Crystal & Space group & System & Method & Remark & Result \\
\hline
SnGeSeTe & Pmc21 & sheet, 1 layer & PBE0@PBE & doubtful & EA 2.94 eV \\
α-copper indium diselenide (110) & - & 4.2 Å film & DFT (PBE) & - & mean nearest-neighbour distance 2.459 Å; film thickness measured between the outermost atomic centers 2.715 Å; minimum atomic pair distance r_min 2.348 Å \\